Computed values

[r2SCAN+rVV10] Pb2Sb2Te5 (P-3m1): formation energy from the elements = -0.28 eV per atom
[Boltzmann equation in PET-MAD, on a structure that the potential relaxed and DFT didn't] RbSbTeO6 (P312), temperature: 300: relative coherence contribution to the lattice thermal conductivity at 300 K (BTE, machine-learned potential) = 3 %, four-phonon scattering rate normalized to the total rate for heat-carrying phonons at 300 K (BTE with MLP force constants) = 9 %, phonon mean free path at 50% cumulative lattice thermal conductivity at 300 K (BTE, machine-learning potential) = 17.5 nm